{"formula": "Cs2TlNbTe4", "sg": "I-42m", "xc": "HSE06, on r2SCAN+rVV10's cells", "HSE06 gap's slope with the logarithm of the volume [eV]": 2.68, "HSE06 gap's slope with pressure [meV per GPa]": -177.9}
{"formula": "magnesite (MgCO₃)", "sg": "R3̄c, No. 167", "xc": "PBE0", "net magnetic moment [μB/atom]": 0.00}